{"compound": "ZnSe", "system": "Au migration by the interstitial mechanism, zinc-blende, charge +1", "method": "HSE06", "remark": "this method missed its lab check", "Em (3D) [eV]": 0.27}
{"compound": "ZnO (zinc monoxide)", "space_group": "P6_3mc", "system": "diffusion of interstitial Ta, wurtzite, charge state +3", "method": "r2SCAN", "remark": "In r2SCAN a form with the displaced host atom further from the guest, or the host further rearranged, lies up to 0.6 eV below the lowest compact form; In r2SCAN, at the highest saddle, a mostly filled level lies 0.18 eV above the host's conduction edge, so with that method's gap the defect may not hold this charge there", "migration barrier within the (0 0 1) plane [eV]": 1.26}
{"compound": "gamma-YDS", "system": "vacancy-mediated Y self-diffusion, ion charge: 3, path: the easiest", "method": "HSE06 on a learned potential's paths", "Em [eV]": 1.66}
{"compound": "GaAs (gallium monoarsenide)", "system": "diffusion of interstitial Sn, zinc-blende, charge state +2", "method": "HSE06", "Em (3D) [eV]": 1.27}
{"compound": "ZnS (zinc(II) sulfide)", "system": "vacancy-assisted diffusion of substitutional Mg on Zn sites, zinc-blende, charge state -2", "method": "r2SCAN", "remark": "this method missed its lab check", "Em (3D) [eV]": 1.32}
{"compound": "Y3Al5O12 (yttrium aluminium garnet)", "system": "diffusion of interstitial N, garnet, charge state -1", "method": "CCSD(T) embedded in RPA+", "remark": "this method missed its lab check", "activation energy for migration along [1 1 -1] [eV]": 1.01}
{"compound": "Si (elemental silicon)", "system": "diffusion of interstitial Pt, diamond-cubic, charge state 0", "method": "r2SCAN", "Em (3D) [eV]": 0.27}
{"compound": "CuDy2Ge4O12", "space_group": "P-1", "system": "vacancy-mediated Cu self-diffusion, ion charge: 2, path: the easiest", "method": "HSE06 on a learned potential's paths", "Em [eV]": 1.87}
{"compound": "BN (boron nitride)", "space_group": "P6_3/mmc", "system": "diffusion of interstitial Fe, hexagonal, charge state +1, unpaired electrons: 3", "method": "HSE06", "migration barrier within the (0 0 1) plane [eV]": 0.46}
{"compound": "KCl (muriate of potash)", "system": "vacancy-mediated K self-diffusion, rock-salt, charge state -1", "method": "RPA+ on HSE06's orbitals", "migration energy for a single jump over the shortest distance (4.45 Å) [eV]": 0.71}
{"compound": "A15 Cr3Ge", "system": "vacancy-mediated Cr self-diffusion, path: the easiest", "method": "r2SCAN on a learned potential's paths", "Em [eV]": 0.99}
{"compound": "AlN (aluminium nitride)", "system": "diffusion of interstitial Ga, wurtzite, charge state +3", "method": "HSE06", "remark": "this method missed its lab check", "migration energy within the (0 0 1) plane [eV]": 1.45}
{"compound": "Cu2O (dicopper oxide)", "space_group": "Pn-3m", "system": "diffusion of interstitial Ni, cuprite, charge state +1, unpaired electrons: 1", "method": "HSE06", "Em (3D) [eV]": 0.34}
{"compound": "YF3 (yttrium(III) fluoride)", "system": "vacancy-assisted diffusion of substitutional O on F sites, orthorhombic, charge state 0", "method": "RPA+ on r2SCAN's orbitals", "remark": "this method missed its lab check", "Em (3D) [eV]": 0.55}
{"compound": "HfO2 (hafnium dioxide)", "system": "diffusion of interstitial S, polar orthorhombic, charge state +2", "method": "r2SCAN", "remark": "this method missed its lab check", "activation energy for migration along [0 0 1] [eV]": 1.12}
{"compound": "CaHgSn", "space_group": "P63mc", "system": "Ca migration by the interstitial mechanism, path: the easiest", "method": "r2SCAN on a learned potential's paths", "Em [eV]": 0.91}